[r²SCAN on HSE06 geometries] magnesium oxide, vacancy-nitrogen pair (V_Mg–N_O), charge 0, spin 1/2, about Cs symmetry, nucleus: Mg with 5 O at 2.00 to 2.15 Å, 2.55 Å from the atom with the most spin (remark: this charge is never the stable one; the isotropic part lacks core polarization): isotropic HFCC of magnesium-25 = 0.27 MHz, anisotropic ²⁵Mg hyperfine coupling constant b (A∥ = a + 2b) = -0.33 MHz